MgGePBi in R3m, +1.6% uniaxial strain along [1-100] | PBE (remark: doubtful) | density of states N(E) averaged over approximately E$_{F}$ ± 0.2 eV: 0.384 states/eV per atom
1T-TiSe$_{2}$ | r²SCAN+rVV10 | density of states N(E) averaged over approximately E$_{F}$ ± 0.2 eV: 0.199 states/eV per atom | avg. Fermi velocity v$_{F}$: 3.415 10⁵ m/s
Ti$_{2}$HfCN$_{2}$ in I4mm | PBE | density of states N(E) averaged over approximately E$_{F}$ ± 0.2 eV: 0.332 states/eV per atom | direction-averaged Drude plasma frequency: 5.612 eV | bare in-plane plasma frequency ω$_{p}$,ab: 6.405 eV | intraband plasma frequency ω$_{p}$ (E ∥ c): 3.526 eV | direction-averaged ρλ: 9.992 10⁻¹⁶ Ω m² | resistivity–mean free path product in the basal plane: 7.963 10⁻¹⁶ Ω m²
AuAg3 in Cmmm, +2.4% shear strain between [010] and [100] | LDA | density of states N(E) averaged over approximately E$_{F}$ ± 0.2 eV: 0.276 states/eV per atom | E$_{strained}$ − E$_{unstrained}$: 1.403 meV per atom | shear stress component: 1.127 GPa
TaNbAl6 in P4/mmm | PBE | density of states N(E) averaged over approximately E$_{F}$ ± 0.2 eV: 0.130 states/eV per atom
3R-TaS$_{2}$ | LDA | density of states N(E) averaged over approximately E$_{F}$ ± 0.2 eV: 0.730 states/eV per atom | avg. Fermi velocity v$_{F}$: 2.867 10⁵ m/s
Al$_{4}$NiRu in R$\bar{3}$m, same cell size and shape as RuNiSi$_{4}$ | PBE | density of states N(E) averaged over approximately E$_{F}$ ± 0.2 eV: 0.511 states/eV per atom
Mo$_{2}$W in Fmmm | PBE | density of states N(E) averaged over approximately E$_{F}$ ± 0.2 eV: 0.571 states/eV per atom | avg. Fermi velocity v$_{F}$: 7.345 10⁵ m/s
NbHf$_{4}$N$_{5}$ in I4/mmm | PBEsol | density of states N(E) averaged over approximately E$_{F}$ ± 0.2 eV: 0.287 states/eV per atom
Co$_{2}$KSbAs in I4mm, [001] axis strained uniaxially by -2.25% | PBEsol | density of states N(E) averaged over approximately E$_{F}$ ± 0.2 eV: 0.447 states/eV per atom | E$_{strained}$ − E$_{unstrained}$: 1.284 meV per atom | σ (uniaxial, tension positive): -0.819 GPa
ScGa3C3 in P-6m2, on the lattice of ScIn3C3 | PBEsol | density of states N(E) averaged over approximately E$_{F}$ ± 0.2 eV: 0.571 states/eV per atom
AgLiO in P4/mmm | r2SCAN | density of states N(E) averaged over approximately E$_{F}$ ± 0.2 eV: 0.070 states/eV per atom
VMoS$_{4}$ in P$\bar{6}$m2, -0.5% biaxial strain parallel to (0001) | r2SCAN | density of states N(E) averaged over approximately E$_{F}$ ± 0.2 eV: 0.127 states/eV per atom | spin polarization near E$_{F}$: -51.91 % | maximum atom-resolved spin moment: 0.972 Bohr magnetons
Cd4MnSe5 in R3m, at 2 GPa | PBEsol | density of states N(E) averaged over approximately E$_{F}$ ± 0.2 eV: 0.011 states/eV per atom | maximum atom-resolved spin moment: 4.261 Bohr magnetons
ordered Hf$_{0.25}$Zr$_{0.75}$ in P6$_{3}$/mmc, -1.6% biaxial strain parallel to (0001) | PBEsol | density of states N(E) averaged over approximately E$_{F}$ ± 0.2 eV: 0.962 states/eV per atom | mean biaxial stress (tension positive): -2.844 GPa
CuAl$_{2}$ in P$\bar{3}$m1 | r2SCAN | density of states N(E) averaged over approximately E$_{F}$ ± 0.2 eV: 0.213 states/eV per atom | avg. Fermi velocity v$_{F}$: 10.92 10⁵ m/s
NbYTe$_{2}$ in P$\bar{3}$m1 | PBE | density of states N(E) averaged over approximately E$_{F}$ ± 0.2 eV: 0.520 states/eV per atom | avg. Fermi velocity v$_{F}$: 2.918 10⁵ m/s
Ti$_{4}$O$_{5}$ in I4/m, pressure: 12 GPa | WC | density of states N(E) averaged over approximately E$_{F}$ ± 0.2 eV: 0.414 states/eV per atom
SnAs in Fm$\bar{3}$m, same cell size and shape as SnP | PBEsol | density of states N(E) averaged over approximately E$_{F}$ ± 0.2 eV: 0.290 states/eV per atom | avg. Fermi velocity v$_{F}$: 15.77 10⁵ m/s
Sn$_{2}$NiAg$_{5}$ in Pmm2 | PBE | density of states N(E) averaged over approximately E$_{F}$ ± 0.2 eV: 0.343 states/eV per atom
NbAs in P63/mmc | r2SCAN | density of states N(E) averaged over approximately E$_{F}$ ± 0.2 eV: 0.408 states/eV per atom | avg. Fermi velocity v$_{F}$: 3.166 10⁵ m/s | structural energy difference relative to the I41md form: 73.64 meV per atom
WP in Fm$\bar{3}$m, pressure: 2.5 GPa | optB86b-vdW | density of states N(E) averaged over approximately E$_{F}$ ± 0.2 eV: 1.095 states/eV per atom | enthalpy relative to the WC-type phase: 822.4 meV per atom
NbLaSe$_{4}$ in P$\bar{4}$m2 | PBEsol | density of states N(E) averaged over approximately E$_{F}$ ± 0.2 eV: 0.293 states/eV per atom
TiTaC$_{2}$ in R$\bar{3}$m, [1$\bar{1}$00] axis strained uniaxially by +2.4% | PW91 | density of states N(E) averaged over approximately E$_{F}$ ± 0.2 eV: 0.304 states/eV per atom | avg. Fermi velocity v$_{F}$: 6.455 10⁵ m/s